First-principles data

When a surface Zn atom (bonded to 4 O; 1.8 Å below the surface's top heavy atom; one of 2 alike) of amorphous InGaZnO4 with 6.9 OH per nm² is calculated with r2SCAN+rVV10 (remark: one small patch, and a learned potential made the glass; the surface is metastable, as it has a lower form), the shortest bond length Zn-O is 1.89 Å and the longest bond length Zn-O is 2.12 Å.
We ran r2SCAN+rVV10 on a surface Zn atom (bonded to 4 O; 1.2 Å below the adsorbate-free surface's top heavy atom; one of 3 alike) beside reacted AlMe2Cl (split into C2H6Al (on O) and Cl (on Zn)) on (0001) face of wurtzite-structure ZnO after hydroxylation, carrying 5.6 OH bridges per nm² (surface concentration Γ = 0.92 nm⁻²) (remark: the slab has an unscreened polarization field; other products may be lower) and found that its shortest bond length Zn-O is 1.99 Å and its longest bond length Zn-O is 2.12 Å.